m-phase Hf0.5Zr0.5O2 (P21/c) with a silicon content of 18.8% of all cations, fully relaxed, single Hf13Zr13Si6O64 SQS; PBEsol (remark: not checked against measurements; the monoclinic phase is strongly distorted); shortest pseudocubic lattice parameter 5.034 Å; bpc (apc ≤ bpc ≤ cpc) 5.055 Å; maximum pseudocubic lattice parameter 5.322 Å
non-polar orthorhombic (Pbcn) HfO2 with Si on 3.12% of the cation sites, stress-free, one quasi-random Hf31SiO64 cell; r2SCAN (remark: not checked against measurements); shortest pseudocubic lattice parameter 4.886 Å; bpc (apc ≤ bpc ≤ cpc) 5.193 Å; maximum pseudocubic lattice parameter 5.710 Å
La,Ta co-doped antipolar orthorhombic Pbca HfO2 with 3.12% La and 3.12% Ta on the cation sites, fully relaxed, single Hf30LaTaO64 SQS; r²SCAN+rVV10 (remark: not checked against measurements); shortest pseudocubic lattice parameter 5.010 Å; bpc (apc ≤ bpc ≤ cpc) 5.064 Å; maximum pseudocubic lattice parameter 5.230 Å
polar orthorhombic (Pca21) HfO2 with Mg on 3.12% of the cation sites and compensating vacancies on 1.56% of the O sites, clamped to the polar phase's (001) plane at +3% biaxial strain, in its own lowest orientation, one quasi-random Hf31MgO63 cell; LDA (remark: not checked against measurements); shortest pseudocubic lattice parameter 4.880 Å; bpc (apc ≤ bpc ≤ cpc) 5.124 Å; maximum pseudocubic lattice parameter 5.329 Å
antipolar orthorhombic (Pbca) ZrO2 with Al on 12.5% of the cation sites and Ta on 12.5% of the cation sites, stress-free, one quasi-random Zr24Al4Ta4O64 cell; LDA (remark: not checked against measurements); shortest pseudocubic lattice parameter 4.918 Å; bpc (apc ≤ bpc ≤ cpc) 4.980 Å; maximum pseudocubic lattice parameter 5.146 Å
tetragonal (P42/nmc) HfO2 with Al on 12.5% of the cation sites and compensating vacancies on 3.12% of the O sites, with the dopants clustered on neighbouring sites, fully relaxed Hf28Al4O62 supercell; LDA (remark: not checked against measurements; the tetragonal cell is distorted, and is tetragonal only on average); shortest pseudocubic lattice parameter 4.970 Å; bpc (apc ≤ bpc ≤ cpc) 4.998 Å; maximum pseudocubic lattice parameter 5.109 Å
t-phase ZrO2 (space group P42/nmc), in-plane lattice fixed to the polar phase's (101) plane at -2% biaxial strain, most stable orientation of this phase; LDA (remark: not checked against measurements); shortest pseudocubic lattice parameter 4.916 Å; bpc (apc ≤ bpc ≤ cpc) 5.052 Å; maximum pseudocubic lattice parameter 5.121 Å
antipolar Pbca-ZrO2 with 6.25% of the host cations replaced by silicon, polar-phase (111) in-plane lattice, ε∥ = -2%, this phase in its lowest-energy epitaxial orientation, single quasirandom Zr30Si2O64 supercell; r2SCAN (remark: not checked against measurements); shortest pseudocubic lattice parameter 5.019 Å; bpc (apc ≤ bpc ≤ cpc) 5.086 Å; maximum pseudocubic lattice parameter 5.215 Å
m-phase ZrO2 (P21/c) with a cerium content of 6.25% of all cations, polar-phase (001) in-plane lattice, ε∥ = -3%, this phase in its lowest-energy epitaxial orientation, single quasirandom Zr30Ce2O64 supercell; LDA (remark: not checked against measurements; the monoclinic phase is strongly distorted); shortest pseudocubic lattice parameter 4.892 Å; bpc (apc ≤ bpc ≤ cpc) 5.072 Å; maximum pseudocubic lattice parameter 5.424 Å
t-phase Hf0.5Zr0.5O2 (space group P42/nmc), polar-phase (111) in-plane lattice, ε∥ = 0%, this phase in its lowest-energy epitaxial orientation, single quasirandom Hf16Zr16O64 supercell; PBEsol (remark: not checked against measurements); shortest pseudocubic lattice parameter 5.055 Å; bpc (apc ≤ bpc ≤ cpc) 5.056 Å; maximum pseudocubic lattice parameter 5.184 Å
monoclinic (P21/c) HfO2 with Gd on 12.5% of the cation sites and compensating vacancies on 3.12% of the O sites, stress-free, one quasi-random Hf28Gd4O62 cell; r2SCAN (remark: not checked against measurements); shortest pseudocubic lattice parameter 5.168 Å; bpc (apc ≤ bpc ≤ cpc) 5.215 Å; maximum pseudocubic lattice parameter 5.329 Å
Pr-doped monoclinic HfO2 (P21/c) with Pr on 6.25% of cation sites and charge-compensating vacancies on 1.56% of O sites, fully relaxed, single Hf30Pr2O63 SQS; PBEsol (remark: not checked against measurements); shortest pseudocubic lattice parameter 5.122 Å; bpc (apc ≤ bpc ≤ cpc) 5.213 Å; maximum pseudocubic lattice parameter 5.287 Å
polar orthorhombic (Pca21) Hf0.5Zr0.5O2 with Gd on 6.25% of the cation sites and compensating vacancies on 1.56% of the O sites, clamped to the polar phase's (001) plane at -2% biaxial strain, in its own lowest orientation, one quasi-random Hf15Zr15Gd2O63 cell; r2SCAN (remark: not checked against measurements); shortest pseudocubic lattice parameter 4.969 Å; bpc (apc ≤ bpc ≤ cpc) 5.178 Å; maximum pseudocubic lattice parameter 5.306 Å
Lu-doped monoclinic ZrO2 (P21/c) with Lu on 6.25% of cation sites and charge-compensating vacancies on 1.56% of O sites, polar-phase (111) in-plane lattice, ε∥ = +2%, this phase in its lowest-energy epitaxial orientation, single quasirandom Zr30Lu2O63 supercell; r2SCAN (remark: not checked against measurements); shortest pseudocubic lattice parameter 5.003 Å; bpc (apc ≤ bpc ≤ cpc) 5.165 Å; maximum pseudocubic lattice parameter 5.355 Å
monoclinic (P21/c) ZrO2 with Te on 12.5% of the cation sites, stress-free, one quasi-random Zr28Te4O64 cell; PBEsol (remark: not checked against measurements); shortest pseudocubic lattice parameter 5.170 Å; bpc (apc ≤ bpc ≤ cpc) 5.211 Å; maximum pseudocubic lattice parameter 5.363 Å
Si-doped t-ZrO2 (P42/nmc, 3.12% Si on cation sites), fully relaxed, single Zr31SiO64 SQS; HSE06 (remark: not checked against measurements); shortest pseudocubic lattice parameter 5.067 Å; bpc (apc ≤ bpc ≤ cpc) 5.067 Å; maximum pseudocubic lattice parameter 5.194 Å